First-principles data

According to PBE0-D3(BJ) on r²SCAN+rVV10 geometries, the reaction Si-O + H2 → Si-H + H-O of one molecule with one Si-O bond in amorphous ZrSiO4 (at one 1.61 Å bond picked for a low transition state, with the attacked Si bonded to 4 O, and the leaving O to 1 Si and 1 Zr at an angle of 126° to the bond) (remark: not checked against measurements; a learned potential made the glass; the search is unsure in glasses with a metal) has an energy of the molecule beside the bond before it reacts (relative to the free gas and the empty glass) of -0.06 eV. According to rev-vdW-DF2 on r²SCAN+rVV10 geometries, the reaction Si-C + HCl → Si-Cl + H-C of one molecule with one Si-C bond in H-containing amorphous SiOCN (11 at.% H, simulated as Si40O40N18C10H14) (one site picked for a low-lying TS, d(Si–C) = 1.98 Å, attacked Si bound to 3 O + 1 C, leaving C to 2 H + 2 Si, ∠Si–C–X = 101°, 102°, 140°) (remark: not checked against measurements; the glass is a bond-switching model; includes a lasting rearrangement of the glass) has an energy of the molecule beside the bond before it reacts (relative to the free gas and the empty glass) of 0.26 eV. According to r²SCAN+rVV10, the reaction Ta-N + HBr → Ta-Br + H-N of one molecule with one Ta-N bond in amorphous Ta3N5 (at one 2.12 Å bond picked as typical, with the attacked Ta bonded to 6 N, and the leaving N to 4 Ta at angles of 88°, 99° and 171° to the bond) (remark: not checked against measurements; a learned potential made the glass; other bonds change too; the search is unsure in glasses with a metal) has an energy of the molecule beside the bond before it reacts (relative to the free gas and the empty glass) of 3.88 eV. At the r²SCAN on r²SCAN+rVV10 geometries level, the reaction Si-O + NH3 → Si-NH2 + H-O of one molecule with one Si-O bond in amorphous SiO2 of low density (at one 1.63 Å bond picked for a low transition state, with the attacked Si bonded to 4 O, and the leaving O to 2 Si at an angle of 125° to the bond) (remark: not checked against measurements; the glass is a bond-switching model) shows an energy of the molecule beside the bond before it reacts (relative to the free gas and the empty glass) of -0.65 eV.